{"compound": "gas-phase ion-pair formation e⁻ + Zr(NMe2)(OH) → Zr(NMe2)⁺ (rearranged) + OH⁻ + e⁻", "method": "r²SCAN-D4//ωB97X-D3(BJ)", "remark": "not checked against measurements; a ground state's spin is unsure", "thermochemical threshold energy at 0 K [eV]": 9.37}
{"compound": "gas-phase electron-impact dissociative ionization RuCl₃(NH₂) + e⁻ → Cl⁺ + RuCl₂(NH₂) + 2e⁻", "method": "B2GP-PLYP-D3(BJ)//ωB97X-D3(BJ)", "remark": "not checked against measurements", "thermochemical threshold energy at 0 K [eV]": 15.67}
{"compound": "gas-phase dissociative ionization e⁻ + Al(vinyl)Cl → AlCl⁺ + C2H3 + 2 e⁻", "method": "ωB97M-V//ωB97X-D3(BJ)", "remark": "not checked against measurements", "thermochemical threshold energy at 0 K [eV]": 10.93}
{"compound": "F⁻ production by DEA to gas-phase MoF₂Cl₄ with MoFCl₄ as the neutral fragment", "method": "PBE0-D3(BJ)//ωB97X-D3(BJ)", "remark": "not checked against measurements", "thermochemical threshold energy at 0 K [eV]": -0.41}
{"compound": "gas-phase ion-pair formation e⁻ + Ir(Me-amd)(CO)2 → Ir(Me-amd)(CO)⁻ (rearranged) + CO⁺ + e⁻", "system": "Me-amd: N,N'-dimethylacetamidinato", "method": "ωB97M-V//ωB97X-D3(BJ)", "remark": "not checked against measurements", "thermochemical threshold energy at 0 K [eV]": 15.59}
{"compound": "gas-phase ion-pair formation e⁻ + NsBu2 → CH3CH2CH(CH3)NC(CH3)CH2CH3⁺ + H⁻ + e⁻", "system": "parent molecule: di-sec-butylaminyl radical", "method": "CCSD(T)//ωB97X-D3(BJ)", "remark": "not checked against measurements", "thermochemical threshold energy at 0 K [eV]": 8.58}
{"compound": "gas-phase dissociative ionization e⁻ + C5F12 → n-C4F9 + CF3⁺ + 2 e⁻", "system": "parent molecule: perfluoropentane", "method": "B2GP-PLYP-D3(BJ)//ωB97X-D3(BJ)", "remark": "this method's mean absolute error is over its lab check's limit", "thermochemical threshold energy at 0 K [eV]": 12.80}
{"compound": "the gas-phase dissociative ionization e⁻ + PH2(OSiMe3) → PH2⁺ + OSiMe3 + 2 e⁻", "method": "r²SCAN-D4//ωB97X-D3(BJ)", "remark": "not checked against measurements", "thermochemical threshold energy at 0 K [eV]": 13.82}
{"compound": "the gas-phase dissociative electron attachment e⁻ + Zr(NCO)(OMe)3 → Zr(OMe)3 + NCO⁻", "method": "PBE0-D3(BJ)//ωB97X-D3(BJ)", "remark": "not checked against measurements", "thermochemical threshold energy at 0 K [eV]": 1.77}
{"compound": "Cl⁻ production by DEA to gas-phase MoClI with MoI as the neutral fragment", "method": "ωB97M-V//ωB97X-D3(BJ)", "remark": "not checked against measurements", "thermochemical threshold energy at 0 K [eV]": 0.25}
{"compound": "gas-phase dissociative ionization e⁻ + SiHMe → SiH⁺ + CH3 + 2 e⁻", "method": "ωB97M-V//ωB97X-D3(BJ)", "remark": "not checked against measurements", "thermochemical threshold energy at 0 K [eV]": 10.92}
{"compound": "I⁻ formation from gaseous SiHClBrI by electron-induced ion-pair dissociation, leaving SiHClBr⁺", "method": "B2GP-PLYP-D3(BJ)//ωB97X-D3(BJ)", "remark": "not checked against measurements", "thermochemical threshold energy at 0 K [eV]": 7.84}
{"compound": "gas-phase dissociative electron attachment e⁻ + SiMe2(iBu) → SiMe(iBu)⁻ + CH3", "method": "PBE0-D3(BJ)//ωB97X-D3(BJ)", "remark": "not checked against measurements", "thermochemical threshold energy at 0 K [eV]": 2.18}
{"compound": "electron-capture-induced dissociation of vapor-phase Ga(NH₂) into NH₂ and Ga⁻", "method": "PBE0-D3(BJ)//ωB97X-D3(BJ)", "remark": "not checked against measurements; an atom's spin-orbit lowering may be too small", "thermochemical threshold energy at 0 K [eV]": 3.24}
{"compound": "the gas-phase ion-pair formation e⁻ + EtCOOH → CH3CH2CO2⁺ (rearranged) + H⁻ + e⁻", "system": "parent molecule: propionic acid", "method": "r²SCAN-D4//ωB97X-D3(BJ)", "remark": "not checked against measurements", "thermochemical threshold energy at 0 K [eV]": 11.02}
{"compound": "the gas-phase dissociative ionization e⁻ + SnFCl3 → SnFCl2⁺ + Cl + 2 e⁻", "method": "ωB97M-V//ωB97X-D3(BJ)", "remark": "not checked against measurements", "thermochemical threshold energy at 0 K [eV]": 12.61}
{"compound": "gas-phase dissociative electron attachment e⁻ + Rh(MeCp)(cod) → Rh(MeCp)⁻ + cod", "system": "cod: 1,5-cyclooctadiene", "method": "B2GP-PLYP-D3(BJ)//ωB97X-D3(BJ)", "remark": "not checked against measurements", "thermochemical threshold energy at 0 K [eV]": 3.66}
{"compound": "gas-phase dissociative ionization e⁻ + GaMe3(CO) → GaMe3⁺ + CO + 2 e⁻", "method": "ωB97M-V//ωB97X-D3(BJ)", "remark": "not checked against measurements", "thermochemical threshold energy at 0 K [eV]": 8.73}
{"compound": "gas-phase dissociative ionization e⁻ + AlMe2Cl → AlMeCl + CH3⁺ + 2 e⁻", "method": "ωB97M-V//ωB97X-D3(BJ)", "remark": "not checked against measurements", "thermochemical threshold energy at 0 K [eV]": 13.37}
{"compound": "the gas-phase dissociative ionization e⁻ + SnHEt → SnH⁺ + C2H5 + 2 e⁻", "method": "r²SCAN-D4//ωB97X-D3(BJ)", "remark": "not checked against measurements", "thermochemical threshold energy at 0 K [eV]": 9.36}
{"compound": "the gas-phase dissociative electron attachment e⁻ + GeMe3I → GeMe3⁻ + I", "method": "B2GP-PLYP-D3(BJ)//ωB97X-D3(BJ)", "remark": "not checked against measurements", "thermochemical threshold energy at 0 K [eV]": 2.06}
{"compound": "process MoCl(g) + e⁻ → Mo⁺(g) + Cl(g) + 2e⁻", "method": "CCSD(T)//ωB97X-D3(BJ)", "remark": "not checked against measurements", "thermochemical threshold energy at 0 K [eV]": 10.81}
{"compound": "the gas-phase dissociative ionization e⁻ + SiF3(OtBu) → SiF2(OtBu) + F⁺ + 2 e⁻", "method": "r²SCAN-D4//ωB97X-D3(BJ)", "remark": "not checked against measurements", "thermochemical threshold energy at 0 K [eV]": 24.40}
{"compound": "gas-phase electron-impact dissociative ionization PF₂Cl + e⁻ → F⁺ + PFCl + 2e⁻", "method": "ωB97M-V//ωB97X-D3(BJ)", "remark": "not checked against measurements", "thermochemical threshold energy at 0 K [eV]": 22.78}